Within PBEsol, trigonal Ni₂Au₃CuSn₆ (space group P3̄1m) is found to have an atomic volume of 19.5 Å³/atom. tetragonal Zr₂W₃TiC₆ (space group P4mm) (+1% biaxial strain in the (100) plane) was studied in vdW-DF, where its density of electronic states g(E) within roughly 0.4 eV on either side of the Fermi level equals 0.386 states/eV per atom. orthorhombic LaSmRh₄Si₄ (space group Cmmm) (+1% biaxial strain in the (010) plane) was studied in HSE06, where its density of electronic states g(E) within roughly 0.2 eV on either side of the Fermi level equals 0.484 states/eV per atom and its DOS spin polarization near E_F equals 30.54 %. Within EAM (force field), tetragonal Co₂AgAl (space group P4/mmm) is found to have a lowest Γ-point phonon frequency excluding acoustic modes (imaginary reported as negative) of 136.2 cm⁻¹. NaCu2VTe4 (space group P-42m) was studied in PBE0, where its calculated lowest direct bandgap equals 2.158 eV. Within rMS-RPBEl, FeI3 (space group P63/mcm) (on the lattice of RuI3) is found to have a magnetic moment per atom of 1.19 Bohr magnetons per atom. tetragonal BaZnSb₂ (space group P4/nmm) (+1.6% biaxial strain in the (001) plane) was studied in PBEsol, where its total energy per atom referenced to zero strain equals 4.125 meV atom⁻¹ and its average in-plane stress (tensile positive) equals 1.398 GPa. orthorhombic Ta₃CuAu₂Zn₆ (space group Cmmm) was studied in HSE06, where its E_f equals -0.11 eV atom⁻¹.